DFT results

1. tetragonal Sr$_{2}$Au$_{4}$InGa$_{3}$ (P-4m2, #115): r2SCAN density of states within about 0.4 eV of the Fermi energy 0.419 states/eV per atom
2. monoclinic ZrTiSe$_{4}$ (P2/m, #10), antimony dopant on a selenium site ($\mathrm{Sb_{Se}}$) (next to 2 Ti and 1 Zr), 1 out of 16: r2SCAN+D3(BJ) density of states within about 0.4 eV of the Fermi energy 0.264 states/eV per atom